{"formula": "BaCaMo₄O₈", "sg": "Amm2", "case": "uniaxial strain ε = +1.2% along [001]", "xc": "r²SCAN", "min. optical phonon freq. at Γ (imag. as negative) [cm^-1]": 84.98}
{"formula": "Sc₂HfSe₄", "sg": "Cmmm", "case": "with the lattice vectors of Sc₂HfS₄", "xc": "PBEsol", "min. optical phonon freq. at Γ (imag. as negative) [cm^-1]": 86.09}
{"formula": "tantalum digermanide (TaGe₂)", "sg": "Fddd", "xc": "HSE06", "min. optical phonon freq. at Γ (imag. as negative) [cm^-1]": 105.7}
{"formula": "copper aluminum ditelluride (CuAlTe₂)", "sg": "Pm", "case": "at 0.5 GPa", "xc": "LDA", "min. optical phonon freq. at Γ (imag. as negative) [cm^-1]": 22.28}
{"formula": "SiGe", "sg": "Amm2", "xc": "Tersoff (force field)", "min. optical phonon freq. at Γ (imag. as negative) [cm^-1]": 125.1}
{"formula": "NbWSiC₃", "sg": "P3m1", "case": "(10-10) in-plane biaxial strain of +0.8%", "xc": "PET-OMat-S (machine-learned potential)", "min. optical phonon freq. at Γ (imag. as negative) [cm^-1]": 62.81}
{"formula": "HfZrNi4", "sg": "F-43m", "xc": "PBEsol", "min. optical phonon freq. at Γ (imag. as negative) [cm^-1]": 91.08}
{"formula": "CuSO4", "sg": "I-4", "case": "on the lattice of AgSO4", "xc": "PBEsol", "remark": "doubtful: the cells may be in different spin or electronic states, so their differences needn't come from the stated change", "min. optical phonon freq. at Γ (imag. as negative) [cm^-1]": 127.2}
{"formula": "B₇P₂As₃Sb₂", "sg": "R3m", "xc": "r²SCAN", "min. optical phonon freq. at Γ (imag. as negative) [cm^-1]": 67.47, "direction-averaged lattice contribution to the thermal conductivity at room temperature [W/mK]": 157.6, "basal-plane (⊥ c) lattice thermal conductivity at room temperature [W/mK]": 212.8, "average lattice thermal conductivity of the isotopically pure crystal at room temperature [W/mK]": 180.3}
{"formula": "Cd₄SSeTe₂", "sg": "R3m", "case": "+1% biaxial strain parallel to (0001), zero out-of-plane strain", "xc": "PBEsol", "min. optical phonon freq. at Γ (imag. as negative) [cm^-1]": 24.65}
{"formula": "Ta₃Te", "sg": "Pm-3n", "xc": "PBEsol", "min. optical phonon freq. at Γ (imag. as negative) [cm^-1]": 89.54, "electron-phonon coupling parameter": 0.739, "electron MFP at room temperature [nm]": 3.842}
{"formula": "Mg₃ZnSe₄", "sg": "Amm2", "case": "(010) in-plane biaxial strain of -1%", "xc": "r²SCAN", "min. optical phonon freq. at Γ (imag. as negative) [cm^-1]": 22.37, "ε∞ (isotropic average)": 4.502, "static refractive index n(0) averaged over directions": 2.122}